DFT results

Crystal & Space group & Theory & Result & experimental value \\
\hline
tetragonal VCsOF$_3$ & P4bm, #100 & r2SCAN+rVV10 & calculated smallest direct band-gap energy E$_g$,dir 2.17 eV & - \\
CsMnPt2 & I-42d & PBE & calculated bandgap 0.00 eV & - \\
cubic MnF$_3$ (manganese(III) fluoride) & Pm$\bar{3}$m, #221 & r²SCAN & mass density 3.32 g/cm³; ΔE vs. competing phases -99 meV atom⁻¹; cohesive energy E$_c$ 4.31 eV per atom & MnF3 (C2/c): cohesive energy = 4.12 eV per atom (heats of formation); MnF3 (triclinic, distorted rhombohedral, P-1): density = 3.66 g/cm³ (powder, X-ray diffraction) \\
monoclinic AgCsCl$_2$ & C2/c, #15 & DD-r2SCANH with spin-orbit coupling & DD-r²SCANH direct–fundamental gap difference E$_g$,dir − E$_g$ 0.07 eV & - \\
triclinic LiBeSO$_4$F & P$\bar{1}$, #2 & HSE06 & ΔH$_f$ -2.22 eV per atom & - \\
double perovskite TaScBa$_2$O$_6$ & Fm$\bar{3}$m, #225 & PBE & ΔH$_f$ -3.19 eV per atom & - \\
monoclinic Mn$_2$SbF$_7$ & Cm, #8 & r2SCAN+rVV10 & mass density 4.74 g/cm³; ΔE vs. competing phases 55 meV atom⁻¹; cohesive energy E$_c$ 4.29 eV per atom & - \\
orthorhombic AlCoMnB$_2$ & Cmcm, #63 & r²SCAN & ΔH$_f$ -0.34 eV per atom & - \\
tetragonal CdNa$_2$GeO$_4$ & I$\bar{4}$2m, #121 & r²SCAN & magnetization M 0.00 μB/atom & - \\
Mn3Ni4As3 & I-4m2 & r²SCAN & bulk elastic modulus 133 GPa & - \\
tetragonal Bi$_2$Pd$_2$Eu & P4/nmm, #129 & r²SCAN & magnetization M 0.00 μB/atom & - \\
monoclinic Bi$_2$Ge$_3$Te$_6$ & Cm, #8 & r2SCAN+D4 & ΔH$_f$ -0.10 eV per atom & Bi2Ge3Te6 (R-3m): formation enthalpy = -234 kJ/mol, or -0.22 eV/atom \\
cubic Cs$_3$AsS$_3$ & P2$_1$3, #198 & HSEsol & magnetization M 0.00 μB/atom & - \\
monoclinic Sn$_5$S$_2$I$_6$ & C2/m, #12 & HSEsol & V/N 33.4 Å^3/atom & - \\
cubic Ni$_4$MnPr & F$\bar{4}$3m, #216 & r²SCAN & ΔH$_f$ -0.20 eV per atom & - \\
hexagonal InNi$_2$ & P6$_3$/mmc, #194 & r²SCAN & mass density 9.38 g/cm³; ΔE vs. competing phases 175 meV atom⁻¹; cohesive energy E$_c$ 3.87 eV per atom; D(E$_F$) 0.77 per eV per atom & - \\